## amorphous In-Zn oxide (In:Zn = 1:3), O atom (bonded to 2 In and 2 Zn; 3.39 Å from the defect) at interstitial H (charge +1; as a hydroxyl; nearest metals Zn at 2.4 Å, Zn at 2.5 Å, In at 2.6 Å, In at 2.7 Å and In at 2.7 Å)
LAK on r2SCAN geometries results
remark: such values missed their lab check; a learned potential made the glass
¹⁷O quadrupole coupling constant (C_Q): 2.56 MHz

## Pt(111) clean surface, reaction OMe* → H2C=O* + H* (ligand's decomposition on a metal; following MeOH → OMe* + H), 1.07 nm² slab cell
RPBE//r2SCAN+rVV10 results
remark: its electronic state is in doubt
activation energy: 0.04 eV
reverse reaction barrier: 0.44 eV

## substitutional Cu impurity at a lattice site 4.4 Å beneath the (101̄1) surface of Ru
r2SCAN+rVV10 on rescaled rev-vdW-DF2 geometries results
remark: the same calculation in rev-vdW-DF2 missed its lab check on pure metals
Cu-for-Ru substitution energy vs. solid copper and ruthenium: 0.88 eV

## a-InGaZnO (In:Ga:Zn = 3:2:1), O atom (bonded to 2 In and 2 Ga at 1.88 to 2.29 Å), defect-free quenched configuration #7
HSE06 on r2SCAN geometries results
remark: such values missed their lab check; a learned potential made the glass
¹⁷O quadrupole coupling constant (C_Q): 3.38 MHz

## SiH₃Cl* dissociation to SiH₃* + Cl* over Si-precovered, Si-terminated NbSi₂(101̄2) (13.7 adatoms/nm²), simulation cell of 1.53 nm² in the surface plane
RPBE//rev-vdW-DF2 results
remark: the layer has a lower arrangement that the search missed; it binds differently on the clean surface
difference in gas-referenced transition-state energy between the covered and clean surfaces (covered − clean): 0.83 eV

## 2×2 Ga adatom structure of clean GaN(0001̄), neutral Ge atom on Ga's site, 1.05 nm² slab cell
HSE06-D3(BJ)//r2SCAN+rVV10 results
remark: r2SCAN+rVV10 missed its lab check; the polar slab has an unscreened field; the reference has a trapped carrier, so it depends on that one's depth
segregation energy from layer 6 to the adatom position, negative if favored: 0.26 eV
segregation energy from the sixth atomic layer to the second atomic layer, negative if favourable: -0.60 eV
ΔE(6→4), negative when favorable: -0.10 eV

## ruthenium interstitial in amorphous TeO₂, averaged over cells with only the lowest-energy site of each counted
DFT-r2SCAN results
remark: not checked against measurements; a learned potential made the glass
transition level (+4/+3) above Ev: 1.06 eV
transition level (+3/+1) above Ev: 1.24 eV
donor level (+1/0) above Ev: 1.90 eV
acceptor level (0/−1) above Ev: 2.08 eV

## α-cristobalite SiO2(101) with 4.9 single silanols per nm², O atom (in C10H10LaO3; bonded to 2 O) of the adsorbed product of the step O-La(C5H5)2* + O3 → O-La(C5H5)(C5H5O3)* (earlier: LaCp3 binds at O-H and loses Cp as CpH), coverage 0.61 per nm²
r2SCAN ΔSCF on r2SCAN+rVV10 geometries results
remark: not checked against measurements; the product may have lower forms
initial-state part of the O 1s shift (relative to O bonded to 2 O in gaseous O3): -5.31 eV